Calculated properties

According to r²SCAN+rVV10, C4H3BrN2 [#14] has an average atomic basin volume of carbon from Bader analysis of 9.0 Å³, an average atomic basin volume of hydrogen from Bader analysis of 6.1 Å³, an average atomic basin volume of nitrogen from Bader analysis of 15.6 Å³ and an average atomic basin volume of bromine from Bader analysis of 33.8 Å³.

At the r²SCAN+rVV10 level, La6Sb2As3Te [#12] shows a normalized first moment of the occupied Sb 5p projected density of states about EF of -1.98 eV, a number of electrons in occupied 4s states per As atom of 1.5, a normalized first moment of the occupied As 4s projected density of states about EF of -10.35 eV, a number of electrons in occupied 4p states per As atom of 3.8, a normalized first moment of the occupied As 4p projected density of states about EF of -2.37 eV and a number of electrons in occupied 5s states per Te atom of 1.6.

According to DFT-r2SCAN, Yb(SeO3)Cl [#62] has a number of electrons in occupied 3p states per Cl atom of 5.5, an occupied Cl 3p band center relative to the valence band maximum of -1.32 eV, a number of electrons in occupied 2p states per O atom of 4.9 and an occupied O 2p band center relative to the valence band maximum of -2.57 eV.

At the r²SCAN+rVV10 level, Y3Bi2As [P-3m1] shows an absolute value of eQV_zz/h at the arsenic nucleus of 12.7 MHz and a frequency of the uppermost As NQR line of 6.37 MHz.

According to DFT-r2SCAN, SrLa14Mg [#123] has a density of states at the Fermi level of 1.34 per eV per atom.

According to DFT-r2SCAN, La3Zn3Si2 [Cmcm] has a bare conduction-electron plasma energy Ep of 2.02 eV, a minimum principal-axis bare plasma energy ħω_p,min of 1.62 eV, a lowest plasmon energy ħω_pl of 12.91 eV, a solar absorptivity of the opaque material of 49 %, a visible transmittance T_vis at a film thickness of 10 nm of 28 % and a width of the hyperbolic frequency range of 0.00 eV.

At the r²SCAN+rVV10 level, TlPuGeS4 [#2] shows a formation energy from the elements of -1.08 eV atom⁻¹.

According to DFT-HSE06, Cs2TeCl4F2 [#139] has a calculated direct band gap of 3.78 eV, a calculated Eg^SOC of 3.31 eV and a calculated min. direct gap (incl. SOC) of 3.66 eV.

According to DFT-r2SCAN, Ca2Cu7Al [#115] has a mean Bader effective charge QB of Ca of 1.40 e, a mean Bader effective charge QB of Cu of -0.58 e and a mean Bader effective charge QB of Al of 1.23 e.

According to r²SCAN+rVV10, InSb2Se [#6] (remark: metallic, and in good metals electrons carry most of the heat) has a K/μ of 1.99, a longitudinal wave velocity of 3.21 km s⁻¹, a transverse elastic wave velocity vt of 1.76 km s⁻¹, an average sound velocity of 1.96 km s⁻¹, a θD of 191 K and a minimum phonon thermal conductivity of 0.40 W/(m K).

At the DFT-HSE06 level, C16H11N3 [#2] shows a calculated VBM–CBM gap of 3.88 eV.

At the DFT-r2SCAN level, WNi5Ir4 [#2] shows a resistivity–mean free path product along the worst axis of 14.3 ×10⁻¹⁶ Ω m² and a transport spin polarization of -15 %.